Calculated properties

| crystal | system | theory | remark | result |
|---|---|---|---|---|
| Nb4N5 on Si(111) | - | r2SCAN with HSE06 band edges | this method failed its lab check | Φ_Bn 0.52 eV; Φ_Bp 0.60 eV |
| HfSi on top of Si(001), with segregated Er | - | r2SCAN with HSE06 band edges | this method failed its lab check; 4f levels left out | Φ_Bn 0.38 eV; Φ_Bp 0.74 eV |
| NbC on top of Si(111) | - | r2SCAN with HSE06 band edges | this method failed its lab check | Φ_Bn 0.35 eV; Φ_Bp 0.77 eV |
| V₃Si on top of Si(110), with segregated Sc | - | r2SCAN with HSE06 band edges | this method failed its lab check | Φ_Bn 0.34 eV; Φ_Bp 0.77 eV |
| KSnAs(10-10) with a SrNb₄O₆(001) overlayer | - | r2SCAN+rVV10 with HSE06 band edges | this method failed a lab check: a barrier's change between two metals on one substrate | Φ_Bn 0.91 eV; Φ_Bp -0.05 eV |
| Fm-3m ZrC(100) on C2/c SrSiO3(11-1) | - | r2SCAN+rVV10 with HSE06 band edges | this method failed a lab check: a barrier's change between two metals on one substrate | Φ_Bn 2.29 eV; Φ_Bp 4.16 eV |
| Ge in place of Si at the interface of NiSi(001) on Si(001) | 1.12×10¹⁴ per cm² | hybrid DFT (HSE06) | an idealized interface; the same calculation in r2SCAN failed its lab check | barrier height for electrons (Φ_B,n) 0.89 eV; p-type Schottky barrier height 0.26 eV |
| LaGa₂ on top of Ge(111) | - | r2SCAN with HSE06 band edges | this method failed its lab check | Φ_Bn 0.36 eV; Φ_Bp 0.29 eV |
| Cu₂CdSiTe₄(001) with an Ir₄Si₅(001) overlayer | - | r2SCAN+rVV10 with HSE06 band edges | this method failed a lab check: a barrier's change between two metals on one substrate | Φ_Bn 0.29 eV; Φ_Bp 0.85 eV |
| Se substituting for As at the Al(001)/GaAs(001) interface, As-terminated | 1.56 x 10^14 cm^-2 | hybrid DFT (HSE06) | an idealized interface; the same calculation in r2SCAN failed its lab check on Si and Ge | barrier height for electrons (Φ_B,n) 0.33 eV; p-type Schottky barrier height 1.02 eV |
| single-layer GeS/NbN(100) | - | r2SCAN+rVV10 with HSE06 band edges | the sheet didn't stay whole; this method failed a lab check: a barrier's change between two contacts, against spectra | Φ_Bn 0.629 eV; Φ_Bp 1.77 eV |
| La on top of AlGaAs₂(001) | - | r2SCAN with HSE06 band edges | this method failed a lab check: a barrier's change between two contacts on one III–V crystal; this method failed a lab check: a barrier's change between two nitrides or other such compounds on Si or Ge | Φ_Bn 0.34 eV; Φ_Bp 1.40 eV |